DFT results

Formula & Symmetry & Case & Functional & Remark & Result \\
\hline
polar orthorhombic (Pca21) Hf0.5Zr0.5O2 with Lu on 12.5% of the cation sites and Nb on 12.5% of the cation sites & - & stress-free, one quasi-random Hf12Zr12Lu4Nb4O64 cell & r2SCAN & not checked against measurements & lattice parameter a 5.273 Å; b lattice parameter 5.054 Å; lattice parameter c 5.086 Å \\
a Ge dangling bond (backed by three Ge) near the interface of GeO2 on Ge(001) & - & 0.9 Å into the Ge from interface 1, total charge +1, reaction: Ge-H + H on an anion → bare Ge + H2 & r2SCAN & one path at one site in one model; a lower spin state wasn't relaxed; not checked against measurements & initial-state energy E$_{IS}$ referenced to an isolated neutral DB, H$_2$(g) and a hole at the germanium valence band edge -0.63 eV; transition-state energy relative to the isolated neutral dangling bond, gas-phase H$_2$ and a hole at the Ge valence-band maximum 0.61 eV \\
CH$_3$C adlayer on Si-terminated NbSi$_2$(10$\bar{1}$2) & - & 1.53 nm² cell & RPBE//rev-vdW-DF2 & not checked against measurements & mean reaction energy per adsorbate for forming the adlayer from CH$_4$(g) and H$_2$(g), at 0.7 nm⁻² 2.03 eV; mean reaction energy per adsorbate for forming the adlayer from CH$_4$(g) and H$_2$(g), at 2.6 nm⁻² 2.14 eV; mean reaction energy per adsorbate for forming the adlayer from CH$_4$(g) and H$_2$(g), at 3.9 nm⁻² 2.27 eV; mean reaction energy per adsorbate for forming the adlayer from CH$_4$(g) and H$_2$(g), at 4.6 nm⁻² 2.41 eV \\
chlorine-functionalized SiO$_2$(101) in the α-cristobalite phase with 4.9 Cl per nm² & - & reaction Cl* + BuSH → SBu* + HCl (BuSH = butanethiol), 1.63 nm² cell & rev-vdW-DF2//r²SCAN+rVV10 & not checked against measurements & final-state energy with products adsorbed, relative to reactants at infinite separation -0.10 eV; reaction energy including product desorption, relative to the separated reactants 0.20 eV; E$_{des}$ of the gaseous product 0.31 eV \\
β-ZrF$_4$ (100) surface & - & reaction Zr* + 4 F* + HI(g) → Zr vacancy + ZrF3I(g) + HF(g) at a top Zr atom (originally bonded to 6 F), 1.54 nm² cell & r²SCAN+rVV10 & this method missed its lab check on which materials etch & overall ΔE per removed atom 3.75 eV \\
Al & Fm$\bar{3}$m & unsupported (111) film with a thickness of 0.69 nm, made, 3 atomic layers, with 7.3 F atoms/nm² adsorbed in an ordered layer on the top face, 300 K, current along [1-21] & PBEsol on rescaled r²SCAN geometries & not checked against measurements; partly reconstructed from the ideal cut & ballistic conductance per unit width at E − E$_F$ = -0.2 eV 12.6 G₀/nm; ballistic conductance per unit width at E − E$_F$ = -0.1 eV 13.1 G₀/nm; ballistic conductance per unit width at E − E$_F$ = +0.1 eV 14.1 G₀/nm; ballistic conductance per unit width at E − E$_F$ = +0.2 eV 14.4 G₀/nm \\
interstitial Cl in a non-crystalline In-Ga-Zn mixed oxide (In:Ga:Zn = 2:3:1 by moles of metal) & - & at a site where it rests at charge -1 as a chloride ion, with Cl bonded to Zn at 2.30 Å, Zn at 2.41 Å, Ga at 2.58 Å, Fermi level at the conduction band minimum, against ½Cl2 & HISS & a learned potential made the glass; not checked against measurements; one site in one model & energy required to form the defect in charge state -1 -0.19 eV \\
otherwise H-terminated Si(110) & - & band of the bend of GeH bonded to two Ge (one mode per cell) at the reacting site after the step GeH3* → GeH* + H2(g) (at two bonded surface atoms (Ge-GeH3 and Ge-H)), 1.3 nm² cell & r²SCAN+rVV10 & the product may have lower forms & harmonic wavenumber 558 cm^-1; ω$_{harm}$ (D in place of H) 402 cm^-1 \\
bare, unpassivated ($\bar{1}$11) surface of the monoclinic polymorph of HfO$_2$ & - & surface Hf atom (bonded to 6 O, and to F of the adsorbate; 0.9 Å below the adsorbate-free surface's top heavy atom; one of 2 alike) beside intact adsorbed octafluorocyclobutane, coverage 0.76 per nm² & r²SCAN ΔSCF on r²SCAN+rVV10 geometries & its lab check passed, but had no case like this; its calibration, in a metal, may not carry over; less sure for a transition metal in a compound & Hf 4f7/2 BE (vs. E$_{vac}$ of the adsorbate-free surface, one-point calibration to experiment) 21.53 eV \\
wurtzite ZnO & P63mc & Pt on Zn's site & r²SCAN with HSE06 band edges & spin-orbit coupling matters here, and is left out; less sure for a partly filled d or f shell; the host's gap may be too narrow & (2+/+) charge transition level above the VBM 0.87 eV; (2+/+) charge transition level below the CBM 1.67 eV; (+/0) charge transition level above the VBM 1.77 eV; donor ionization energy (+/0) 0.78 eV; acceptor ionization energy (0/-) 2.37 eV; (0/-) charge transition level below the CBM 0.17 eV \\
sphalerite-type AlN with Ca and Hf occupying 4.17% and 4.17% of the cation sublattice, respectively & - & stress-free, one quasi-random Al44Ca2Hf2N48 cell & r²SCAN+rVV10 & not checked against measurements & lattice parameter a 4.424 Å \\
alpha-Al2O3 & R-3c & Si on Al's site next to a vacancy of O, charge -2, spin 1/2, about C1 symmetry, nucleus: O with 4 Al at 1.87 to 1.94 Å, 3.36 Å from the atom with the most spin & r²SCAN on HSE06 geometries & - & net unpaired spin inside the atomic Voronoi polyhedron 0.019 electrons \\